Compound	Symmetry	Case	Method	Remark	Result
single Al self-adatom on Al(111) under 3% biaxial tension	-	-	transition-state theory on r2SCAN+rVV10	not checked against measurements; only a scale, as the barrier is under 3 kT	hopping rate per path in the easiest direction at 25 °C 4.6e+11 s⁻¹; hopping rate per path in the easiest direction at 100 °C 7.1e+11 s⁻¹; hopping rate per path in the easiest direction at 250 °C 1.2e+12 s⁻¹; hopping rate per path in the easiest direction at 400 °C 1.6e+12 s⁻¹
monoclinic O2Zr	P2_1/c	complex of aluminum at the zirconium position and germanium at the zirconium position, charge 0, spin 1/2, about C1 symmetry, nucleus: O with 4 Zr at 2.13 to 2.29 Å, 2.83 Å from the atom with the most spin	PBEsol on HSE06 geometries	a lower, rearranged state exists	isotropic ¹⁷O HFCC -2.01 MHz; anisotropic part b of the ¹⁷O hyperfine interaction (A∥ = a_iso + 2b) -3.13 MHz; ¹⁷O quadrupole coupling constant 0.61 MHz; N↑ − N↓ in the atom's Voronoi cell 0.017 electrons
one Mo atom on free-standing monolayer 1T-SnS2 with one S vacancy in the upper face	-	-	r2SCAN+rVV10	this method missed its lab check; may not be converged	energy of the transition state for crossing the sheet, with the free atom as zero -3.55 eV; energy at the through-sheet saddle point with respect to bulk molybdenum 2.44 eV; transition-state energy for passing through the sheet, relative to an adatom on the pristine sheet 0.20 eV
gaseous Si(NMe2)2(OEt)	-	name: bis(dimethylamido)(ethoxo)silicon	binary-encounter-Bethe (BEB) theory on G0W0 levels//ωB97X-D3(BJ)	not checked against measurements	electron kinetic energy at the ionisation cross-section peak (E_peak) 74 eV
amorphous oxide with a metal composition of In:Ga:Zn = 2:1:1	-	Zn atom (with a share of the trapped electrons; neighbours O at 1.93, 1.94 and 2.04 Å; nearest metal Zn at 2.83 Å; 1.55 Å from the defect) at an O vacancy (charge 0; the missing O was bonded to 3 In and 1 Zn; nearest metals Zn at 1.5 Å, In at 2.1 Å, In at 2.1 Å, In at 2.6 Å and In at 3.5 Å)	LAK ΔSCF on r2SCAN geometries	not checked against measurements; a learned potential made the glass; it may ionize in a larger cell	Zn 2p core-level shift (CLS) from the mean Zn binding energy in the pristine film -0.38 eV
p(2×2) asymmetric-dimer phase of clean Si0.5Ge0.5(100)	-	Xe atom (no bond to the surface) of reacted XeF2 (split into Xe (with no bond to the surface) and 2 × F (on Si)), surface coverage 0.82 nm⁻²	PBEsol ΔSCF on r2SCAN+rVV10 geometries	not checked against measurements; one random arrangement of the alloy; other products may be lower	ΔEB(Xe 3d5/2) relative to Xe bound to 2 F in XeF2(g) -4.33 eV
BSG dielectric containing four boron atoms per 15 silicon atoms (represented by Si30B8O72)	-	reaction B-O + H2 → B-H + H-O of one molecule with one B-O bond, for one 1.37 Å B–O bond chosen for a low-energy transition state, attacked B bonded to 3 O, leaving O bonded to 1 B and 1 Si with a bond angle of 124°	r2SCAN+rVV10	not checked against measurements; the glass is a bond-switching model	pre-reactive complex energy relative to the separated reactants (free molecule and empty glass) -0.07 eV
gaseous AsH2(NEt2)	-	name: (diethylamino)arsine	G0W0@ωB97X-D3(BJ)//ωB97X-D3(BJ)	-	binding energy of occupied level 1, counted from the highest, with levels of like energy grouped 8.5 eV; binding energy of occupied level 2, counted from the highest, with levels of like energy grouped 9.8 eV; binding energy of occupied level 3, counted from the highest, with levels of like energy grouped 11.8 eV; binding energy of occupied level 4, counted from the highest, with levels of like energy grouped 12.2 eV; binding energy of occupied level 5, counted from the highest, with levels of like energy grouped 12.5 eV; binding energy of occupied level 6, counted from the highest, with levels of like energy grouped 12.9 eV
first TS of the aqueous Hf(OH)3-OHf(OH)3 + HF reaction (Hf-O bond breaking, cluster model of HfO2)	-	6 further explicit waters, etchant at 1 mol/L, a path on which the metal first binds the new group; at this point: Hf-F forms	B3LYP-D4/C-PCM	-	Hf(central)–O(leaving) bond length 2.181 angstrom; imag. freq. (abs. value) 116 1/cm; r(Hf–F, forming) 2.884 angstrom; entering group–reaction centre–leaving group angle 77 °
(101)-oriented α-cristobalite SiO2 with a single-silanol surface concentration of 4.9 × 10¹⁴ cm⁻²	-	N atom (in C6H20N4Ta; bonded to 2 C and Ta; one of 2 alike) of the adsorbed product of the step O-Ta(NMe2)4* + NH3 → O-Ta(NH2)(NMe2)3* + HNMe2 (earlier: Ta(NMe2)5 binds at O-H and loses NMe2 as HNMe2), surface coverage 0.61 nm⁻²	PBEsol ΔSCF on r2SCAN+rVV10 geometries	not checked against measurements; the product may have lower forms	N 1s BE shift, ref. N bonded to 2 C and Ta in gaseous Ta(NMe2)5, averaged over 5 such atoms 0.80 eV
a-InGaO (In:Ga = 3:1)	-	O atom (bonded to 2 In and 1 Ga; 3.63 Å from the defect) at interstitial H (charge +1; as a hydroxyl; nearest metals Ga at 2.4 Å, In at 2.6 Å, In at 2.7 Å, In at 2.9 Å and In at 3.1 Å)	LAK on r2SCAN geometries	such values missed their lab check; a learned potential made the glass	NQCC C_Q for ¹⁷O 5.34 MHz
amorphous oxide with a metal composition of In:Ga:Zn = 4:1:1	-	O atom (bonded to 2 In and 2 Ga; 3.68 Å from the defect) at an O vacancy with one H 2.9 Å away (charge -1; as H on metal; the missing O was bonded to 3 In and 1 Zn; the metals nearest to the vacant site are In at 1.9 Å, In at 2.1 Å, Zn at 2.2 Å, In at 2.2 Å and In at 3.6 Å)	LAK on r2SCAN geometries	such values missed their lab check; a learned potential made the glass; it may ionize in a larger cell; metals trap two of the electrons, and in HSE06 such forms are almost never as stable as charge +1	NQCC C_Q for ¹⁷O -2.27 MHz